Computed values

Crystal & Functional & Closest atomic contact across the interface [Å] & Interface dipole Δ [eV] \\
\hline
WC-type MoP(10-11) on a rhombohedral RbPrSe2(10-14) substrate & r²SCAN+rVV10 & 2.66 & 1.50 \\